DFT results

Calculations on a regular C-C bond with added 2 H (charge 0; 0.6 Å into the 4H-SiC from the interface at the Si face (0001) of 4H-SiC; nearest its centre are C at 0.4 Å, H at 1.1 Å and C at 1.3 Å) in a stack of SiO2 on the polar faces of 4H-SiC (model 4) with PBEsol on HSE06 geometries (remark: atoms' shifts narrowly missed their lab check; one small model of the interface; the named bond stays whole, and another breaks) yield a defect-induced C 1s core-level binding-energy shift without final-state effects, for an individual atom 0.4 Å from the defect centre of -0.73 eV, a defect-induced C 1s core-level binding-energy shift without final-state effects, for an individual atom 1.3 Å from the defect centre of -0.10 eV, a defect-induced C 1s core-level binding-energy shift without final-state effects, for an individual atom 1.9 Å from the defect centre of -0.09 eV, a defect-induced Si 2p core-level binding-energy shift without final-state effects, for an individual atom 2.5 Å from the defect centre of -0.15 eV, a defect-induced Si 2p core-level binding-energy shift without final-state effects, for an individual atom 2.7 Å from the defect centre of 0.06 eV and a defect-induced C 1s core-level binding-energy shift without final-state effects, for an individual atom 2.7 Å from the defect centre of -1.32 eV.